{"compound": "amorphous indium gallium zinc oxide with an atomic ratio of In:Ga:Zn = 1:2:1", "system": "Ga atom (bonded to 4 O; 3.56 Å from the defect) at interstitial H (charge -1; as H on metal; nearest metals Ga at 1.7 Å, In at 2.1 Å, Zn at 3.5 Å, Ga at 3.6 Å and Ga at 3.8 Å)", "method": "r2SCAN", "remark": "such values missed their lab check; a learned potential made the glass; usually not the lowest form at this charge; includes a lasting rearrangement of the glass", "quadrupole interaction constant C_Q of the ⁷¹Ga nucleus [MHz]": 27.3, "EFG asymmetry parameter η": 0.52}
{"compound": "InGaZnO4", "space_group": "P2/m", "system": "N on O's site next to Sn on In's site, with its cations ordered, on the In site with 6 O neighbours at a mean 2.19 Å and the O site with 3 In + 1 Zn neighbours at a mean 2.12 Å, net spin 2 μB at charge +2 and 1 μB at charge +1, in a metastable form at charge +1", "method": "HSE06", "remark": "one charge is never the lowest (negative U); the pair isn't bound at some charges; such energies were too low in their lab check", "classical (Franck-Condon) emission energy for radiative electron capture at charge +2 [eV]": 1.61, "vertical photoionisation energy for hole release from charge state +2 [eV]": 1.41}
{"compound": "bare amorphous Al2O3", "system": "N atom (in C4H12NSi; bonded to 2 C and Si, and to Al of the surface) of reacted SiMe3(NMe2) (split into C4H12NSi (on Al and O) and CH3 (on Al)), coverage 0.90 per nm²", "method": "PBEsol ΔSCF on r²SCAN+rVV10 geometries", "remark": "its lab check passed, but had no case like this; one small patch, and a learned potential made the glass; other products may be lower", "N 1s binding energy (referenced to the vacuum level of the adsorbate-free surface, calibrated to one measured line) [eV]": 405.27}
{"compound": "amorphous In-Zn-O with In:Zn = 2:1", "system": "O atom (bonded to 3 In and 1 Zn at 1.91 to 2.37 Å), quenched, defect-free, sample ID 8", "method": "HSE06 on r²SCAN geometries", "remark": "such values missed their lab check; a learned potential made the glass", "nuclear quadrupole coupling constant C_Q of ¹⁷O [MHz]": 2.89}
{"compound": "Al3Ti", "space_group": "I4/mmm", "system": "free-standing 1.83 nm thick (101) film, D022 structure, 21 atomic layers, both faces Al-terminated and cut 0.87 Å above the next Al layer, 300 K, current along [010]", "method": "PBEsol on rescaled r²SCAN geometries", "remark": "not checked against measurements", "ballistic-limit G/W (chemical potential shift Δμ = -0.2 eV) [G₀/nm]": 11.7, "ballistic-limit G/W (chemical potential shift Δμ = -0.1 eV) [G₀/nm]": 11.0, "ballistic-limit G/W (chemical potential shift Δμ = +0.1 eV) [G₀/nm]": 8.92, "ballistic-limit G/W (chemical potential shift Δμ = +0.2 eV) [G₀/nm]": 7.82}
{"compound": "IrF₆/AlI₃/H₂ thermal ALD of IrAl (dosed in that order) on Al/Ir-terminated IrAl(110)", "system": "doses: 10 Pa for 2 s then 100 Pa for 10 s then 100 Pa for 10 s, with 5 s purges", "method": "a mean-field microkinetic model on rev-vdW-DF2 (worse than guessing on published processes)", "remark": "this model missed its lab check; saturation is unsure, as dense layers rebuild the surface; no growth of IrAl, with solid AlF3 favoured; that may be false, as this functional puts deposition too far uphill", "net Al deposition per ALD cycle at 200 °C [atoms/nm²]": 0.00}
{"compound": "an isolated pair of neutral Tc and Re atoms", "system": "lowest electronic state found, relative to the separate atoms", "method": "scalar-relativistic ωB97M-V", "remark": "not checked against measurements", "two-body interaction energy at 0.35 Å separation [eV]": 10736.6, "two-body interaction energy at 0.4 Å separation [eV]": 7352.4, "two-body interaction energy at 0.45 Å separation [eV]": 5120.4, "two-body interaction energy at 0.5 Å separation [eV]": 3606.7, "two-body interaction energy at 0.6 Å separation [eV]": 1924.8, "two-body interaction energy at 0.7 Å separation [eV]": 1099.6}
{"compound": "amorphous indium gallium zinc oxide with an atomic ratio of In:Ga:Zn = 2:3:1", "system": "O atom (bonded to 2 In, 1 Ga and 1 Zn; 3.77 Å from the defect) at interstitial H (charge -1; as a hydroxyl; nearest metals Zn at 2.2 Å, In at 2.4 Å, In at 2.6 Å, In at 2.8 Å and Ga at 3.3 Å)", "method": "HSE06 on r²SCAN geometries", "remark": "such values missed their lab check; a learned potential made the glass; metals trap two of the electrons, and in HSE06 such forms are almost never as stable as charge +1", "nuclear quadrupole coupling constant C_Q of ¹⁷O [MHz]": -4.34}
{"compound": "Al-doped wurtzite CdS (P6₃mc) with 6.25% of the Cd sites replaced by Al (1.2×10²¹ cm⁻³)", "system": "ordered doping with neutral centers, lattice parameters constrained to undoped r2SCAN+rVV10 values, excluding spin-orbit coupling", "method": "r2SCAN", "remark": "not checked against measurements", "change in energy with doping of the lowest level arising from valence band edge splitting [eV]": -0.552, "spectral weight in the lowest-energy level arising from valence band edge splitting [%]": 8, "doping-induced shift of the second-lowest sublevel of the split valence band edge [eV]": -0.062, "spectral weight of the second-lowest VBM-derived level [%]": 80}
{"compound": "an extra Sc atom in amorphous sp²-bonded BN", "system": "charge +2, Fermi level at mid-gap, mean over cells' lowest sites", "method": "PBEsol on r²SCAN geometries", "remark": "not checked against measurements; the glass is a bond-switching model; charge or spin leaves the guest in some cells; the guest binds to a flaw of the glass in some cells; the glass settled further in some cells; this method may prefer other sites", "incorporation energy with respect to bulk Sc [eV]": -2.53, "solution energy with a gas-phase Sc atom as reference [eV]": -7.06}
{"compound": "beta-Ga2O3", "space_group": "C2/m", "system": "interstitial Zn, charge +2, no free-carrier scattering, 1e20 defects/cm³, averaged over directions", "method": "PBEsol (partly with r²SCAN force constants) + T-matrix and Boltzmann transport", "remark": "the same calculation in r2SCAN missed its lab check on dopants that give free carriers; the defect's scattering is probably a little low", "200 K lattice thermal conductivity [W m-1 K-1]": 17.8, "400 K lattice thermal conductivity [W m-1 K-1]": 9.52, "600 K lattice thermal conductivity [W m-1 K-1]": 6.65}
{"compound": "single O adatom on uncoated TiC(100)", "method": "transition-state theory on RPBE with r²SCAN+rVV10's prefactor", "remark": "the same calculation in r2SCAN+rVV10 missed its lab check on barriers", "k_hop per path along the easiest direction (T = 25 °C) [s⁻¹]": 8.5e-11, "k_hop per path along the easiest direction (T = 100 °C) [s⁻¹]": 3.6e-06, "k_hop per path along the easiest direction (T = 250 °C) [s⁻¹]": 0.68, "k_hop per path along the easiest direction (T = 400 °C) [s⁻¹]": 580}